Computed values

formula	system	theory	Nb-F distance (breaking bond) [Å]	Nb-F Mayer bond order (breaking bond)	H-I distance (breaking bond) [Å]	H-I Mayer bond order (breaking bond)	Nb-I distance (forming bond) [Å]	Nb-I Mayer bond order (forming bond)
NbF2I3 + HI → NbFI4 + HF TS (protolysis, gas phase)	on the S = 0 spin surface	ωB97X-D3(BJ)	2.06	0.54	1.79	0.62	2.98	0.63